When silicon at the boron position in boron nitride (F-43m, No. 216) (charge state +1) is calculated with DFT-r2SCAN, the Si displacement from the ideal lattice site is 0.00 Å.